{"formula": "Zn-for-Hf substitution in amorphous Hf41Si11N48", "case": "mean over sites", "xc": "r²SCAN", "remark": "not checked against measurements; a learned potential made the glass; some hops differ from the host atom's; only 2 sites gave a value; sites were chosen for an easy hop of the host's atom", "E_b(solute–V_Hf), neighbouring pair, positive for attraction [eV]": -0.58, "relative activation energy for vacancy hopping vs Hf (barrier difference less binding) [eV]": -1.28}
{"formula": "Al on Hf's site in amorphous Hf41Si11N48", "case": "mean over sites", "xc": "PBEsol on r²SCAN geometries", "remark": "not checked against measurements; a learned potential made the glass; some hops differ from the host atom's; only 2 sites gave a value; sites were chosen for an easy hop of the host's atom", "E_b(solute–V_Hf), neighbouring pair, positive for attraction [eV]": -0.06}